Task: estimate the HSE06 at r2SCAN's lattice result for the Si_Al-C_O associate in alpha-aluminum oxide [R-3c] (charge 0, C1 symmetry, local vibrational mode: the only one, mainly a stretch of Si-C) (remark: its lab check passed, but had no case like this).
Answer: harmonic wavenumber 1003 cm-1

Q: What does LAK on r2SCAN geometries give for an O atom (bonded to 3 In; 2.76 Å from the defect) at an O vacancy (charge 0; the missing O was bonded to 1 In and 2 Ga; nearest metals In at 1.4 Å, Ga at 1.8 Å, Ga at 2.3 Å, In at 3.5 Å and In at 3.5 Å) in amorphous InGaZnO_x (In/Ga/Zn molar ratio 3/1/1) (remark: such values missed their lab check; a learned potential made the glass; it may ionize in a larger cell)?
A: The quadrupole coupling C_Q of ¹⁷O is 3.86 MHz.